compound & space group & method & mean atomic volume [Å3/atom] \\
\hline
Y₂MnSi₂ & C2/m & r2SCAN meta-GGA & 20.2 \\